First-principles data

We ran RPBE//rev-vdW-DF2 on MoO2(C2H4)Cl* dissociation into MoO2Cl* and C2H4* on Mo(110) (remark: this method puts whole depositions too far uphill) and found that its ΔE_rxn (species adsorbed separately) is -0.39 eV.

When cyclo[CH(O)CH2CH2CHCHCH]_ad + O_ad → cyclo[CCHCH(O)CH2CH2CH]_ad + OH_ad on the (0001) surface of Ru is calculated with optB88-vdW//rev-vdW-DF2 (remark: not checked against measurements), the ΔE_rxn (species adsorbed separately) is 0.81 eV.